Calculated properties

Y<sub>5</sub>Ru<sub>4</sub>Ni [#123], (110) facet, 7.1 Å film | OFR2 (remark: doubtful: it includes the strain energy of another functional's geometry) | surface energy 1.71 J/m²
CdGeO<sub>3</sub> [#15], (001) facet, 7.9 Å film | DFT (r2SCAN) | mean distance to the nearest neighbour 1.831 Å | distance between the film's outermost nuclei 6.813 Å | shortest distance between two atoms 1.696 Å
Sr2CaI6 [C2/m] | HSE06+D3 | calculated smallest direct gap 4.892 eV
Au<sub>3</sub>InSb<sub>2</sub> [#63] | DFT (PBEsol) | calculated band gap 0.00 eV